Within DFT (PBEsol), S replacing N in U2N2Te in I4/mmm (1/10 substitution) is found to have a density of states N(E) averaged over approximately E_F ± 0.4 eV of 1.688 states/eV per atom, a near-E_F spin polarization of 89.34 %, a total spin moment m_s of the cell of 20.98 Bohr magnetons and a maximum spin magnetic moment on a single atom of 1.540 Bohr magnetons. Within BEEF-vdW, Hf3CuZn8 in Cm is found to have a density of states N(E) averaged over approximately E_F ± 0.4 eV of 0.612 states/eV per atom. The (110) facet of Pd4CuAl3 in P4/mmm (10.7 Å thick film) was studied in SCAN+rVV10 (remark: doubtful), where its density of states N(E) averaged over approximately E_F ± 0.2 eV equals 0.305 states/eV per atom. UReB4 in Cmmm was studied in DFT-LDA, where its density of states N(E) averaged over approximately E_F ± 0.4 eV equals 0.737 states/eV per atom. An ultrathin sheet of Mo2SSeTe2 in C2/m (1 monolayer) was studied in mBEEF (remark: doubtful), where its electron affinity (EA) equals 4.70 eV. Within DFT (PBEsol), the (10-10) facet of PdAg3 in P63/mmc (9.8 Å thick film) is found to have a work function of 4.69 eV. Within DFT-LDA, the (10-11) facet of AlB2 in P6/mmm (6.1 Å thick film) is found to have a density of states N(E) averaged over approximately E_F ± 0.2 eV of 0.289 states/eV per atom. Within AM05, neutral H in an interstitial position in PbTi2SnO6 in Amm2 (30-atom supercell, referenced to the pure elements) (remark: doubtful: it includes the strain energy of another functional's geometry) is found to have an E_f of 1.10 eV. RuIr7 in Fm-3m was studied in OFR2, where its density of states N(E) averaged over approximately E_F ± 0.4 eV equals 0.960 states/eV per atom. Within r2SCAN meta-GGA, Hf replacing Cu in chalcopyrite CuGaSe2 in I-42d (1/8 substitution) is found to have a substitution energy E_sub of 1.78 eV. Within r2SCAN meta-GGA, neutral interstitial Ga in SrPd2ZnGa in I-4m2 (25 atoms/cell) is found to have a density of states N(E) averaged over approximately E_F ± 0.4 eV of 0.423 states/eV per atom. Mg substituting for Pb in α-PbO2 in Pbcn (12.5% Mg) was studied in r2SCAN meta-GGA, where its cell length a equals 4.875 angstrom, its unit cell dimension b equals 6.065 angstrom, its cell length c equals 5.513 angstrom, its average bond length at the dopant site (6 nearest neighbors) equals 2.076 angstrom and its ΔV_atom/V_atom equals -1.429 %.